Within hybrid DFT (HSE06), Pb$_\text{Al}$ in Ta$_4$AlC$_3$ MAX phase (dopant: Pb, 12.5%) is found to have a DOS near E$_F$ (about ±0.4 eV) of 0.274 states/eV per atom.

ordered Na$_{0.25}$Li$_{0.75}$PoSeS (C222, orthorhombic) was studied in AM05, where its DOS near E$_F$ (about ±0.4 eV) equals 0.225 states/eV per atom.

Within r²SCAN+rVV10+SOC, neutral V$_\text{Ta}$ (8-fold site) in Ta-Cr compound Ta$_8$Cr (I4/mmm, tetragonal) (27-atom supercell) is found to have a DOS near E$_F$ (about ±0.4 eV) of 1.179 states/eV per atom.

Sb$_\text{Te}$ (next to 5 Pb and 1 Sn) in lead tin mercury telluride (Pb$_3$Sn$_2$HgTe$_6$) (Pm, monoclinic) (substitution level 1/12) was studied in DFT (r2SCAN) (remark: doubtful: the cells may differ in a second way, such as a distortion that only some of them made, so their differences needn't come from the stated change), where its DOS near E$_F$ (about ±0.4 eV) equals 0.305 states/eV per atom.